First-principles data

r²SCAN gives LaRu2Ga2 (space group I4/mmm) a real permittivity ε′ at 633 nm of 2.7 and an imaginary part of the dielectric function at 633 nm of 19. r²SCAN+rVV10 gives CuAuBi (space group P-3m1) an intraband plasma frequency of 6.31 eV, a square root of the mean-square Fermi velocity of 10.1 ×10⁵ m/s, a bulk resistivity × electron mean free path of 12.8 ×10⁻¹⁶ Ω m², a lowest plasma frequency ω_p of 5.71 eV, a Drude plasma energy (maximum over directions) of 6.59 eV and a figure of merit ρλ along the optimal transport axis of 11.6 ×10⁻¹⁶ Ω m². r²SCAN predicts that KCu3O2(AsO4)2 (space group C2/m) has a stiffness coefficient c44 of 15.7 GPa, a stiffness coefficient c55 of 25.6 GPa, a stiffness coefficient c66 of 11.5 GPa, a stiffness coefficient c15 of 7.2 GPa, a stiffness coefficient c25 of 1.1 GPa and a stiffness coefficient c35 of 3.0 GPa. r²SCAN+rVV10 predicts that Ba2InTiTe5 (space group Cmc2_1) has a Bader volume averaged over Ba sites of 28.4 Å³, a Bader volume averaged over In sites of 22.9 Å³, a Bader volume averaged over Ti sites of 13.2 Å³ and a Bader volume averaged over Te sites of 43.6 Å³.